Computed values

Compound, Symmetry, Functional, Result, experiment
alumina (Al2O3), Pna2_1, r2SCAN shifted to the HSE06 gap, refractive index at long wavelengths 1.70; electronic permittivity 2.88; refractive index at 589 nm 1.71; birefringence at long wavelengths 0.012; birefringence at 589 nm 0.012; Abbe number 85, "Al2O3 (phase not stated): refractive index = 1.8 (at 589 nm), electronic permittivity = 3.13 (square of refractive index), size of the birefringence = 0.008"
AgCl6CsY, C2, r2SCAN+rVV10 shifted to the HSE06 gap, refractive index at long wavelengths 1.77; electronic permittivity 3.13; refractive index at 589 nm 1.80; birefringence at long wavelengths 0.201; birefringence at 589 nm 0.475; onset of direct absorption at 1 per μm 1.73 eV, -
BiHf2InPt2, I-42d, r2SCAN shifted to the HSE06 gap, refractive index at long wavelengths 4.14; electronic permittivity 17.1; refractive index at 589 nm 5.46; birefringence at long wavelengths 0.033; birefringence at 589 nm 0.274; onset of direct absorption at 1 per μm 1.50 eV, -
Ba2FeHO14P4, P1, r2SCAN+U shifted to the HSE06 gap, refractive index at long wavelengths 1.69; electronic permittivity 2.87; refractive index at 589 nm 1.72; birefringence at long wavelengths 0.032; birefringence at 589 nm 0.034; Abbe number 43, -